First-principles data

According to DFT-PBEsol, VPd5 in Cmmm (-2.4% biaxial strain in the (100) plane, other dimensions held) has a D(E) averaged from about 0.2 eV below to about 0.2 eV above E_F of 0.994 states/eV per atom, a spin polarization around the Fermi energy of 11.30 %, a maximum local spin moment of 0.234 μB, an E_strained − E_unstrained of 25.34 meV atom⁻¹ and a mean in-plane stress σ_∥ (positive = tensile) of -12.62 GPa. According to vdW-DF-cx, cubic IrV in No. 221 has a D(E) averaged from about 0.2 eV below to about 0.2 eV above E_F of 1.489 states/eV per atom, an average electron speed at the Fermi level of 3.061 10⁵ m/s, a spin polarization around the Fermi energy of 42.92 % and a maximum local spin moment of 1.226 μB. At the PBEsol+U+SOC level, rhombohedral CrCoPr2O6 in No. 148 shows a maximum local spin moment of 2.501 μB and a maximum absolute m_orb over all atomic sites of 0.537 μB. According to DFT-r2SCAN, V in Im-3m (-2% biaxial strain in the (111) plane) has a D(E) averaged from about 0.2 eV below to about 0.2 eV above E_F of 1.694 states/eV per atom, an average electron speed at the Fermi level of 4.032 10⁵ m/s, an E_strained − E_unstrained of 3.754 meV atom⁻¹ and a mean in-plane stress σ_∥ (positive = tensile) of -2.767 GPa. According to DFT-HSE06, MoIrCu4 in F-43m has an average volume per atom of 12.4 Å³/atom. At the r²SCAN+rVV10 level, orthorhombic MoTaAsP in No. 44 (uniaxially strained by +1.5% along [100], zero transverse strain) shows a D(E) averaged from about 0.2 eV below to about 0.2 eV above E_F of 0.361 states/eV per atom and an average electron speed at the Fermi level of 5.014 10⁵ m/s. At the DFT-PBEsol level, cubic AuFe4Mo in No. 216 ((001) plane strained biaxially by +1%) (remark: doubtful) shows a mass density of 11.56 g cm⁻³, a mean nearest-neighbour (NN) spacing of 2.477 Å, a shortest Au–X distance (X in the first shell) of 2.744 Å, a longest Au bond length in the first coordination shell of 2.889 Å and a strain perpendicular to the (001) plane of -0.910 %. At the rev-vdW-DF2 level, rhombohedral TaBaP2 in No. 166 shows a D(E) averaged from about 0.2 eV below to about 0.2 eV above E_F of 0.604 states/eV per atom and an average electron speed at the Fermi level of 4.091 10⁵ m/s. According to EAM (force field), cubic Pt3Ta in No. 225 has a softest optical mode frequency at q = 0 (negative if unstable) of 98.88 cm⁻¹. According to SevenNet-l3i5 (machine-learned potential), cubic Mn2La in No. 227 (remark: not the ground state) has an enthalpy of formation of 0.26 eV/atom. According to WC, cubic CoRh7 in No. 225 (remark: not the ground state) has a calculated band-gap energy of 0.00 eV. According to PET-OMAD-S (machine-learned potential), orthorhombic MoV2Ge6 in No. 21 (remark: without LO-TO splitting) has a top zone-centre optical mode of 282 cm⁻¹.